DFT results

We ran binary-encounter-Bethe (BEB) theory on Hartree-Fock orbitals with an ωB97M-V threshold on gaseous FeH2(CO)4 (name: tetracarbonyldihydridoiron) (remark: not checked against measurements; Hartree-Fock's electronic state may differ from DFT's) and found that its total electron-impact ionization cross section at 70 eV is 13.1 Å², its total electron-impact ionization cross section at 100 eV is 13.6 Å², its total electron-impact ionization cross section at 200 eV is 12.0 Å², its total electron-impact ionization cross section at 500 eV is 7.74 Å² and its total electron-impact ionization cross section at 1000 eV is 4.89 Å². When a free-standing (011) slab of polar orthorhombic (Pca21) Hf0.5Zr0.5O2 with 8 cation layers (polar axis c, Hf and Zr in alternate planes, at +3% biaxial strain, bare, faces named by its polarization as cut) is calculated with HSE06 on r2SCAN+rVV10 geometries (remark: not checked against measurements), the E_bulk(parent crystal, same strain) − E_bulk(monoclinic P21/c, unstrained) is 128.1 meV per cation. We ran optB88-vdW//rev-vdW-DF2 on the dissociation of adsorbed SiHF2 into adsorbed SiF2 and H on Si/Ti-terminated C54 TiSi2(131) (a < b < c setting) (remark: the same calculation in rev-vdW-DF2 missed its lab check) and found that its Ea from the adsorbed reactant is 0.59 eV. We ran r2SCAN+rVV10 on polar o-Hf0.5Zr0.5O2 with 18.8% of the cations replaced by Tm and 4.69% of the O sites left vacant as compensation (stress-free, one quasi-random Hf13Zr13Tm6O61 cell) (remark: the polar phase is strongly distorted) and found that its volumetric mass density is 8.336 g/cm3 and its effective polar phonon wavenumber is 278 cm^-1. When the band of the Si-O stretch of OH bonded to Si (mixed with the motion of the slab's own bonds; symmetric Si-O stretch of OH bonded to Si; the lower in wavenumber of 2 such; one mode per cell) at the reacting site after the step O-H* + SiMe3Cl → O-SiMe3* + HCl on a-SiO2 with 4.1 surface OH sites per nm² (1.5 nm² cell) is calculated with r2SCAN+rVV10 (remark: not checked against measurements; one small patch, and a learned potential made the glass; the product may have lower forms), the infrared intensity per cell for polarization perpendicular to the surface is 23 km/mol. When (La, Al) co-doped Ruddlesden-Popper Sr4Ti3O10 (2 La on Sr sites and 2 Al on Ti sites per 2 formula units) (lowest arrangement found, stress-free, space group C2) is calculated with r2SCAN+rVV10 (remark: not checked against measurements), the average length of the bonds to strontium is 2.684 Å, the minimum bond length around Sr is 2.457 Å, the ECoN(Sr) is 9.8, the maximum strontium offset with respect to its site in the ideal structure is 0.08 Å, the average length of the bonds to lanthanum is 2.683 Å and the minimum bond length around La is 2.585 Å. When a Ga dangling-bond centre with two As and one O neighbours near the interface of Al2O3 and cation-terminated In0.5Ga0.5As(001) (0.5 Å into the In0.5Ga0.5As from interface 2, the lower cation-terminated (001) face of In0.5Ga0.5As against Al2O3, total charge +1, reaction: Ga-H + H in a bond of the channel → bare Ga + H2) is calculated with DFT-r2SCAN (remark: one path at one site in one model; the bonds that change differ from those named; not checked against measurements), the activation barrier in the forward direction is 0.85 eV, the ETS − EFS is 1.03 eV and the reaction energy is -0.18 eV. When (cyclopentadienyl)tris(dimethylamido)hafnium adsorbed on a full inhibitor layer of ethanol (bound by EtOH + OH* → C2H5O* + H2O; 5.9 per nm²) on a-HfO2 slab with 6.7 surface OH per nm² (1.19 nm² cell, gas at 10 Pa) is calculated with transition-state theory on r2SCAN+rVV10 (remark: not checked against measurements; one patch of a glass that a learned potential made; with estimated vibrations), the log10 of the equilibrium fractional coverage by the intact molecule at 250 °C, ignoring reactions is -8.6. When In in place of one Si atom 4.4 Å below the Si-terminated tetragonal MoSi2(112) surface is calculated with rev-vdW-DF2 (remark: this method missed its lab check on pure metals), the E_form(In_Si) with respect to InH3(g) − 3/2 H2(g) and solid Si is 0.06 eV. When the reaction O-H* + Hf(NMe2)4 → O-Hf(NMe2)3* + HNMe2 (with further changes of bonds; Hf(NMe2)4 = tetrakis(dimethylamido)hafnium) on amorphous WO3 with an OH density of 4.1 nm⁻², as a model of native W oxide (1.46 nm² cell, gas at 10 Pa) is calculated with transition-state theory on HSE06-D3(BJ)//r2SCAN+rVV10 (remark: r2SCAN+rVV10 missed its lab check on sticking probabilities; an upper limit; from a constrained structure, not a true saddle; one patch of a glass that a learned potential made; with estimated vibrations), the log10 of the forward rate constant from the adsorbed state (s⁻¹) at 250 °C is 6.7. When a Hf atom (bonded to 8 O at 2.00 to 2.73 Å; 2.8 Å from the defect's centre; 2.9 Å into the amorphous HfO2 from the interface) at interstitial H (charge +1; 2.2 Å into the amorphous HfO2 from the interface) in a stack of HfO2 on Si(001) is calculated with DFT-HSE06 (remark: one small model of the interface), the IAO atomic charge of hafnium in the electronic ground state is 1.56 e. We ran HISS on O-deficient site (V_O) with added Cl close to the a-Al2O3/a-InGa3Zn2O8 interface (0.7 Å into the amorphous Al2O3 from interface 1) (remark: one site in one model; a lower structure may be missing; not checked against measurements) and found that its Eb(Cl) at EF = EV of a-InGa3Zn2O8 (vs. free Cl atom, Eb > 0 means bound) is -0.91 eV, its binding energy of Cl relative to a free Cl atom (positive if bound), Fermi level at midgap of amorphous InGa3Zn2O8 is 0.99 eV and its E_bind of Cl (isolated-atom reference, positive = stable against loss of the atom), EF at the amorphous InGa3Zn2O8 CBM is 2.90 eV. When an In atom (bonded to 6 O; 2.57 Å from the defect) at interstitial H (charge -1; as a hydroxyl; nearest metals Ga at 2.5 Å, In at 2.6 Å, In at 2.8 Å, In at 2.9 Å and In at 3.0 Å) in amorphous indium-gallium oxide (1:1 In:Ga) is calculated with LAK on r2SCAN geometries (remark: such values missed their lab check, which had only other elements; a learned potential made the glass; metals trap two of the electrons, and in HSE06 such forms are almost never as stable as charge +1; includes a lasting rearrangement of the glass), the ¹¹⁵In quadrupolar coupling constant C_Q is -253 MHz. We ran a collision-limit estimate on CCSD(T)//PBE0-D3(BJ) on the gas-phase reaction AlMe2(SiCl3) → AlMe2 + SiCl3 (remark: not checked against measurements) and found that its log10 of the upper-bound first-order rate constant (s⁻¹) in the high-pressure limit at 200 °C is -16.5, its log10 of the upper-bound first-order rate constant (s⁻¹) in the high-pressure limit at 300 °C is -10.4 and its log10 of the upper-bound first-order rate constant (s⁻¹) in the high-pressure limit at 400 °C is -6.2. We ran ωB97X-D3(BJ) on gaseous SeO2Cl⁻ (singlet, anion of: chlorodioxoselenium) and found that its q_Hirshfeld(Se) is 0.37 e, its partial charge per O atom (Hirshfeld) is -0.46 e and its q_Hirshfeld(Cl) is -0.44 e. When P on Ge's site in cristobalite-like GeSe2 (I-42d) is calculated with r2SCAN+rVV10 with HSE06 band edges (remark: such peaks were too low in GaN; this method missed its lab check on levels), the PL peak position for radiative hole capture by the -1 charge state is 0.91 eV. When removal of one neutral OH fragment from the free WCl2(OH)⁻ ion to leave WCl2⁻ is calculated with ωB97M-V//ωB97X-D3(BJ) (remark: not checked against measurements; a ground state's spin is unsure), the dissociation energy at 0 K is 3.97 eV. When an In atom (neighbours O at 2.05, 2.07, 2.17, 2.24 and 2.26 Å; nearest metal Ga at 3.11 Å; 2.27 Å from the defect) at an O vacancy (charge +2; the missing O was bonded to 3 In; nearest metals In at 2.3 Å, In at 2.5 Å, In at 2.7 Å, In at 3.2 Å and Ga at 3.5 Å) in a-InGaZnO4 (cooling rate 270 K/ps) is calculated with LAK ΔSCF on r2SCAN geometries (remark: not checked against measurements; a learned potential made the glass; without the cell's charged background, about 0.2 eV higher per unit of positive charge), the In 3d BE shift vs. mean In BE of the defect-free film is 0.04 eV. When interstitial Zn in AlSb (F-43m) (with the pure elements as reservoirs) is calculated with r2SCAN+rVV10 with HSE06 band edges (remark: a lower state may be missing; not checked against measurements), the formation energy (EF = Eg/2) is 1.66 eV and the preferred defect charge q with the electron chemical potential at mid-gap is 0.00 e. When bond scission in Ta(HBr)(NH2)Br* to give Ta(NH2)Br* and HBr* on the N-terminated ε-TaN(10-11) slab is calculated with harmonic transition-state theory on optB88-vdW//rev-vdW-DF2 (remark: the same calculation in rev-vdW-DF2 missed its lab check on barriers), the log10 kf(200 °C) in s⁻¹ is 11.8, the log10 kf(300 °C) in s⁻¹ is 11.9, the log10 kf(400 °C) in s⁻¹ is 12.0 and the log10 kb (s⁻¹ per site, unit coverages) at 300 °C is 7.8. We ran DLPNO-CCSD(T)/CBS//B3LYP-D4 plus ωB97M-V/SMD solvation on the aqueous-phase reaction between HBr and Te(GeH3)(GeH2OH) forming TeH(GeH3) and GeH2Br(OH) (undissociated molecules at 1 mol/L in pure water, no explicit solvent) (remark: checked against only a few measurements) and found that its reaction free energy at 25 °C is -24.4 kJ/mol. We ran r2SCAN ΔSCF on r2SCAN+rVV10 geometries on a Cl atom (bonded to Mo) of intact adsorbed MoOCl4 on clean Ir(111) surface (coverage 0.98 per nm²) (remark: its lab check passed, but had no case like this; partly dissociated, with a bond stretched by over 18%; at best metastable, as a reacted form is lower; a charge-transfer final state, so the main line may lie higher) and found that its binding energy Eb of the chlorine 2p3/2 level with respect to the Fermi energy after calibration to one experimental line is 197.61 eV. We ran PBE0-D3(BJ) on the gas-phase reaction Ge(NMe2)2 → Ge(NMe2) + NMe2 (remark: not checked against measurements) and found that its reaction enthalpy for bond cleavage at 298 K is 272.2 kJ/mol and its entropy of reaction at 298 K and 1 bar is 187 J/(mol K). We ran LAK + Boltzmann transport with a constant mean free path on B2 LiTl (r2SCAN structure) (remark: not checked against measurements) and found that its transverse orbital magnetoresistance ratio averaged over three axes for field times mean free path of 100 T nm is 0.98 %, its transverse orbital magnetoresistance ratio averaged over three axes for field times mean free path of 1000 T nm is 28 %, its relative resistivity change from orbital motion in a longitudinal magnetic field, averaged over three axes at Bℓ = 100 T nm is 0.58 % and its relative resistivity change from orbital motion in a longitudinal magnetic field, averaged over three axes at Bℓ = 1000 T nm is 16 %.